First-principles data

When the reaction O-H* + SiMe4 → O-SiMe3* + CH4 (first ligand exchange) on (101) face of α-cristobalite (SiO2) bearing 4.9 single silanols (≡Si–OH) per square nanometre (1.63 nm² cell) is calculated with transition-state theory on HSE06-D3(BJ)//r²SCAN+rVV10 (remark: r2SCAN+rVV10 missed its lab check on barriers), the log10 of the rate of crossing the barrier in s⁻¹ (from the gas at 1 Torr, per free site, 100 °C) is -18.7, the log10 of the rate of crossing the barrier in s⁻¹ (from the gas at 1 Torr, per free site, 200 °C) is -14.5, the log10 of the rate of crossing the barrier in s⁻¹ (from the gas at 1 Torr, per free site, 300 °C) is -11.8, the log10 of the rate of crossing the barrier in s⁻¹ (from the gas at 1 Torr, per free site, 400 °C) is -9.9, the log10 of the rate constant of crossing the barrier in s⁻¹ (from the adsorbed state, 100 °C) is -14.1 and the log10 of the rate constant of crossing the barrier in s⁻¹ (from the adsorbed state, 200 °C) is -8.8.
We ran HISS on a Ga dangling bond (backed by three N) near the interface of SiO2 on the polar faces of GaN (0.7 Å into the GaN from interface 1, the Ga face, (0001), of GaN against SiO2, total charge 0, reaction: among the atoms of Ga-H + HF, a step that breaks Ga-O and F-H and forms Ga-F and H-H) (remark: one path at one site in one model; a more direct path may be much lower; the H2 is bound to the site; an end point may not be fully relaxed; the top is that of the reactants' approach, before the bond breaks; more than one step, with one saddle converged; the path dips below its end; not checked against measurements) and found that its reverse barrier is 0.98 eV.
When the polar orthorhombic Pca21 phase of HfO2 with selenium on 6.25% of the anion sites (stress-free, Hf32O60Se4 cell, single domain, axis 1 the long one and 3 along the polarization as counted from fluorite) is calculated with DFT (PBEsol) (remark: not checked against measurements), the elastic constant C44 is 68 GPa, the elastic constant C55 is 81 GPa and the elastic constant C66 is 100 GPa.
We ran DD-PBE0 on HSE06 geometries on Hg on Ge's site in diamond-cubic Ge [Fd-3m] (at the measured lattice, charge 0, spin 1, about C3v symmetry, nucleus: Ge with 4 Ge at 2.43 to 2.46 Å, 3.99 Å from the atom with the most spin, mean of 3 alike) (remark: the ground state is unsure; probably depends on the cell's size; sensitive to the k-mesh) and found that its net spin on the atom (in its Voronoi cell) is 0.016 electrons.
When the product-side complex on the gas-phase ligand-exchange pathway from Ti(CH3)Cl3 + Zn(C2H5)2 to Ti(C2H5)(CH3)Cl2 + Zn(C2H5)Cl (singlet) is calculated with ωB97X-D3(BJ), the Ti-Cl distance (bond that the reaction breaks) is 2.49 Å, the Ti-Cl Mayer bond order (bond that the reaction breaks) is 0.57, the Zn-C distance (bond that the reaction breaks) is 4.60 Å, the Zn-C Mayer bond order (bond that the reaction breaks) is 0.00, the Ti-C distance (bond that the reaction forms) is 2.04 Å and the Ti-C Mayer bond order (bond that the reaction forms) is 1.13.
We ran r²SCAN+rVV10 on the etch step (*Si)2SiBr2 + F2(g) → (*Si)SiBr2F + *SiF (F2 breaking the Si-Si back bond; once the site has reacted with 1 Br2) on Si(100)-(2×1):Br with one Br per dimer atom (1.18 nm² cell) (remark: includes the strain of a crowded layer; its k-points omit Γ, so the gap may be too wide; one ligand starts as a bridge to another atom; other bonds change too) and found that its calculated gap of the thin slab with its surface states (after the step, with any gaseous product gone) is 1.62 eV.
We ran r²SCAN+rVV10 on polar orthorhombic (Pca21) Hf0.5Zr0.5O2 with La on 6.25% of the cation sites and W on 3.12% of the cation sites (stress-free, one quasi-random Zr15Hf14La2WO64 cell, single domain, axis 1 the long one and 3 along the polarization as counted from fluorite) (remark: not checked against measurements) and found that its piezoelectric constant d33 is -2.9 pm/V, its piezoelectric constant d31 is -4.6 pm/V, its piezoelectric constant d32 is -2.0 pm/V, its piezoelectric constant d15 is -3.5 pm/V, its piezoelectric constant d24 is 7.7 pm/V and its piezoelectric constant d33,f of a clamped film (along c) is -4.90 pm/V.
When the reaction Co(hfac)* + F* → Co vacancy + CoF(hfac)(g) at a top Co atom (originally bonded to 5 F) on (110)-oriented CoF2 surface (1.25 nm² cell) is calculated with rev-vdW-DF2//r²SCAN+rVV10 (remark: not checked against measurements; its electronic state is in doubt), the desorption energy of the etch product is 3.13 eV.
We ran optB88-vdW//rev-vdW-DF2 on adsorbed O2 on Me-amd-precovered (2.5 nm⁻²) Rh(111) (1.57 nm² cell, Me-amd: N,N'-dimethylacetamidinate) (remark: the same calculation in rev-vdW-DF2 missed its lab check on clean surfaces) and found that its adsorption energy (negative if bound) is -2.06 eV.
We ran LAK on r²SCAN geometries on a Zn atom (bonded to 4 O; 3.74 Å from the defect) at interstitial H (charge +1; as a hydroxyl; nearest metals Zn at 2.4 Å, Zn at 2.5 Å, Zn at 2.6 Å, Ga at 2.9 Å and Zn at 3.2 Å) in amorphous oxide with a metal composition of In:Ga:Zn = 2:1:3 (remark: such values missed their lab check; a learned potential made the glass; includes a lasting rearrangement of the glass) and found that its quadrupole coupling C_Q of ⁶⁷Zn is -22.8 MHz.
When a Hf_Al-Y_Al pair in alpha-Al2O3 [#167] (charge 0, spin 1/2, about C3 symmetry, nucleus: Al with 6 O at 1.84 to 2.01 Å, 3.53 Å from the atom with the most spin, mean of 3 alike) is calculated with r²SCAN on HSE06 geometries (remark: the isotropic part lacks core polarization), the isotropic ²⁷Al hyperfine coupling a is 2.61 MHz and the axial ²⁷Al hyperfine coupling b (A∥ = a + 2b) is 0.48 MHz.
When the Ru(acac)2(CO)2* → Ru(acac)2(CO)* + CO* step on ruthenium (10-15) bearing 5.9 adsorbed Si atoms per nm² (1.69 nm² cell, acac: acetylacetonate) is calculated with harmonic transition-state theory on RPBE//rev-vdW-DF2 (remark: may be too fast, as any rise to the separated fragments isn't counted), the log10 of the reaction probability per collision from the gas (300 °C) is -15.4.
We ran PBEsol ΔSCF on r²SCAN+rVV10 geometries on a surface O atom (bonded to H and Zr, and to Hf of the adsorbate; 0.2 Å above the adsorbate-free surface's top heavy atom) beside intact adsorbed Hf(NMe2)4 on (-111)-oriented monoclinic ZrO2 after surface hydroxylation (4.5 × 10¹⁴ OH/cm² in bridging sites) (coverage 0.75 per nm²) (remark: its lab check passed, but had no case like this; a bond of the surface opens) and found that its core-level O 1s binding energy (from the vacuum level of the adsorbate-free surface, calibrated to one measured line) is 536.36 eV and its core-level O 1s binding-energy shift (relative to the substrate's own line) is 1.53 eV.
When O vacancy close to the In0.5Ga0.5As(110)/Al2O3 interface (0.3 Å into the amorphous Al2O3 from interface 1, the upper (110) face of In0.5Ga0.5As against Al2O3, at a site bonded to 2 Al + 1 Ga) is calculated with HISS (remark: one site in one model; shallow levels aren't counted; includes a wider rearrangement of the stack; the carrier is trapped on other atoms nearby), the stable charge with the Fermi level at the VBM of In0.5Ga0.5As is 1 e and the stable charge with the Fermi level at the CBM of In0.5Ga0.5As is 0.00 e.
When Y on Zr's site next to a vacancy of O in HfZrO4 [Pc] (on the O site with 1 Hf + 2 Zr neighbours at a mean 2.11 Å, net spin 1 μB at charge +2 and 0 μB at charge +1) is calculated with HISS (remark: such values missed their lab check), the effective phonon energy (charge +2, along the +2/+1 configuration coordinate) is 29 meV, the relaxation energy (charge +1, from the geometry of charge +2) is 1.48 eV, the Huang Rhys factor (charge +1, from the geometry of charge +2) is 42, the effective phonon energy (charge +1, along the +2/+1 configuration coordinate) is 31 meV and the emission width at 0 K (electron capture at charge +2) is 0.57 eV.
When Sc on Hf's site next to Y on Hf's site in monoclinic HfO2 [P21/c] (charge -1, spin 1/2, about C1 symmetry, nucleus: O with 3 Hf at 2.04 to 2.18 Å, 2.7 Å from the atom with the most spin) is calculated with r²SCAN on HSE06 geometries (remark: this charge is never the stable one), the net spin on the atom (in its Voronoi cell) is 0.065 electrons.
We ran r²SCAN on HSE06 geometries on Zn_La in hexagonal La2O3 [#164] (charge +1, spin 1, about Cs symmetry, nucleus: O with 5 La at 2.70 to 2.78 Å and 4 O at 2.95 to 3.11 Å, with the most spin, mean of 2 alike) (remark: a lower, rearranged state exists; in a test radical the isotropic part was over 25% off the all-electron value) and found that its isotropic ¹⁷O hyperfine coupling a is -42.9 MHz and its axial ¹⁷O hyperfine coupling b (A∥ = a + 2b) is -56.8 MHz.
When N_i in PtAl2 [#225] (most stable site, N next to 4 Al, host Pt displaced off the lattice sites) is calculated with DFT (r2SCAN) (remark: rough, from a coarse k-mesh), the relaxation volume is 0.6 Å³.
When Ga–N bond cleavage in GaCl2(H2O)-NH2 (a cluster model of GaN) by HCl in aqueous solution (3 further explicit waters, etchant at 1 mol/L, its parts already together, a path on which the metal first binds the new group) is calculated with r²SCAN-D4/SMD//B3LYP-D4 (remark: this method missed its lab check; includes the metal's uptake of water; the metal may hold too few waters), the Gibbs energy of the first transition state relative to the separated reactants (Ga-Cl forms, 25 °C) is 15.3 kJ/mol and the Gibbs energy of the second transition state relative to the separated reactants (Ga-N breaks and H transfer, 25 °C) is 33.7 kJ/mol.
We ran RPBE//rev-vdW-DF2 on the step in which adsorbed Pt(CH3)F5 and adsorbed H react to give adsorbed PtF5 and adsorbed CH4 on Pt(111) (remark: the saddle is only one stage's, and another may be higher; DFT didn't follow the whole path) and found that its activation barrier from the separately adsorbed reactants is 2.01 eV.
We ran r²SCAN+rVV10//rev-vdW-DF2 on MoO2I(ads) on Mo(111) (remark: the same calculation in rev-vdW-DF2 missed its lab check on binding energies; a pose with a barely broken bond is lower; some starts fell apart, so it may be short-lived) and found that its harmonic free energy of adsorption at 10 Pa (200 °C) is -6.08 eV, its harmonic free energy of adsorption at 10 Pa (300 °C) is -5.77 eV and its harmonic free energy of adsorption at 10 Pa (400 °C) is -5.47 eV.
When t-phase HfO2 (P42/nmc) anion-doped with S on 3.12% of the anion sublattice (stress-free, Hf32O62S2 cell) is calculated with r²SCAN+rVV10 (remark: not checked against measurements; the tetragonal cell is distorted, and is tetragonal only on average), the mean optical permittivity is 4.90.
We ran LAK on r²SCAN geometries on an In atom (bonded to 4 O and 1 H; to 5 O without the defect; 1.96 Å from the defect) at an O vacancy holding one H (charge +1; as H on metal; the missing O was bonded to 2 In and 2 Zn; nearest metals Zn at 1.9 Å, In at 2.3 Å, Zn at 2.6 Å, In at 2.7 Å and Zn at 3.1 Å) in indium zinc oxide (amorphous, 1 In per 2 Zn) (remark: such values missed their lab check, which had only other elements; a learned potential made the glass; the sign means little, as η is near 1) and found that its quadrupole coupling C_Q of ¹¹⁵In is 265 MHz.
When polar orthorhombic (Pca21) ZrO2 with Ga on 6.25% of the cation sites and compensating vacancies on 1.56% of the O sites ((111) film at +1% biaxial strain, one quasi-random Zr30Ga2O63 cell, lowest unconstrained path found for polarization reversal in 32 formula units) is calculated with HSE06 on r²SCAN+rVV10 geometries, the calculated band gap (at the transition state) is 5.0 eV.